Computed values

CCSD(T)//ωB97X-D3(BJ) gives the dissociative attachment process e + CH2ClBr → Cl⁻ + CH2Br in the gas phase (remark: not checked against measurements) a thermochemical threshold Eth(0 K) of -0.19 eV. PBE0-D3(BJ)//ωB97X-D3(BJ) gives the gas-phase dissociative electron attachment e⁻ + RuEt(CO) → RuEt⁻ + CO (remark: not checked against measurements) a thermochemical threshold Eth(0 K) of 1.84 eV.